Simulation summary

1. Ga3Al3S6TeSe2 (space group No. 8), ε_biax = +3% in the (001) plane, all other strains zero: r²SCAN+rVV10 electron effective mass 0.29 m_0
2. NbLa3O7 (space group No. 62), ε_biax = +2.4% in the (100) plane, all other strains zero: DFT (PBEsol) (remark: doubtful) electron effective mass 1.44 m_0
3. GaZnAgS3 (space group No. 8), -1% biaxial strain parallel to (001): mBJ electron effective mass 0.28 m_0
4. K4NaLiB2P4 (space group Cm): r2SCAN meta-GGA electron effective mass 0.97 m_0
5. Bi2O2S (bismuth oxysulphide) (space group No. 58): N12 electron effective mass 0.20 m_0
6. C7H16F3NO3S (space group No. 2), 1 GPa: r²SCAN+rVV10 (remark: doubtful: the cell isn't fully relaxed) electron effective mass 1.10 m_0
7. C4H6N4O3Se2 (space group No. 2), 3 GPa: r²SCAN+D3(BJ) electron effective mass 2.02 m_0
8. SnHf3O8 (space group No. 65): DFT (PBEsol) electron effective mass 0.66 m_0